First-principles data

## Pca2₁ Hf0.5Zr0.5O2 with 3.12% Sr on cation sites, compensated by vacancies on 1.56% of O sites, Zr16Hf15SrO63 SQS (one configuration), (001) film strained biaxially by 0%, collective polarization reversal, anions crossing the cation planes, Pbcm-mediated
LDA results
remark: the same calculation in r2SCAN+rVV10 missed its lab check; real films switch at far lower fields
homogeneous-switching coercive field from the path's steepest slope, forward: 17.8 MV/cm
intrinsic coercive field from max. dE/dP along the path, backward switching: 18.6 MV/cm

## polar orthorhombic (Pca21) HfO2 with Y on 6.25% of the cation sites and compensating vacancies on 1.56% of the O sites, (111) film at 0% biaxial strain, one quasi-random Hf30Y2O63 cell, uniform polarization reversal with oxygen crossing the cation planes, through Pbcm
LDA results
remark: the same calculation in r2SCAN+rVV10 missed its lab check; real films switch at far lower fields
homogeneous-switching coercive field from the path's steepest slope, forward: 20.1 MV/cm
intrinsic coercive field from max. dE/dP along the path, backward switching: 19.1 MV/cm